Calculations on the initial uptake of bis(ethylcyclopentadienyl)ruthenium after the inhibitor butylamine (100 Pa; a full layer wherever it stays) on bare Ru(0001) versus amorphous Si3N4 with 4.3 NH2 and 4.3 NH per nm² (precursor at 10 Pa) with transition-state theory on optB88-vdW//r²SCAN+rVV10 (no better than guessing on published processes) (remark: r2SCAN+rVV10 missed its lab check on sticking probabilities; first steps on ideal surfaces, not a film's selectivity; one patch of a glass that a learned potential made; the limits are for a further step that takes 1 s or no time; the slab has a lower form; this approach missed its lab check on selectivity; uptake on Ru(0001) is rough; uptake on Si3N4 is rough) yield a lower limit of log_10[R_uptake(Ru(0001))/R_uptake(Si3N4)] at 150 °C of -6.0 and a log10(uptake rate on Ru(0001) / uptake rate on Si3N4) at 150 °C, upper limit of 13.0.